Tm6Co2Ga [Immm] by r2SCAN meta-GGA => N_5d(EF) of Tm in states/(eV·Tm atom) 0.60, N_3d(EF) of Co in states/(eV·Co atom) 0.53, N_4s(EF) of Ga in states/(eV·Ga atom) 0.023, N_4p(EF) of Ga in states/(eV·Ga atom) 0.24
SrPrCuSe2S [Cmcm] by r2SCAN meta-GGA => formation energy -1.8 eV/atom
Sr2Pt6AlB [No. 166] by r2SCAN meta-GGA => principal component of the electric field gradient at the strontium site 1.81 ×10²¹ V/m², strontium electric field gradient (EFG) asymmetry parameter 0.00, magnitude of CQ(Sr) 13.3 MHz, maximum strontium nuclear quadrupole resonance (NQR) frequency 2.22 MHz, principal component of the electric field gradient at the aluminum site -4.45 ×10²¹ V/m², aluminum electric field gradient (EFG) asymmetry parameter 0.00
C13H15NO4 [P-1] by r2SCAN+rVV10 => average Bader charge of C 0.38 e, average Bader charge of H 0.06 e, average Bader charge of O -1.15 e, average Bader charge of N -1.22 e
C10H10N2O3 [No. 2] by HSE06 hybrid DFT => calculated bandgap energy 3.0 eV
C12H8CdN10S2 [No. 41] by r2SCAN+rVV10 => hole DOS effective mass 15 m_0, effective DOS Nv (T = 300 K) 1.4e+21 cm^-3, valence-band separation Ev1 − Ev2 0.00 eV
CoRh4Al5 [No. 123] by r2SCAN meta-GGA => volume-normalized absorption cross section of a small nanosphere in water (400–700 nm) 18 μm²/μm³, volume-normalized absorption cross section of a small nanosphere in water (700–1350 nm) 6.7 μm²/μm³
MoCr3Rh4 [No. 139] by r2SCAN meta-GGA => ⟨V_Bader⟩(Mo) 13.5 Å^3, ⟨V_Bader⟩(Cr) 10.5 Å^3, ⟨V_Bader⟩(Rh) 16.4 Å^3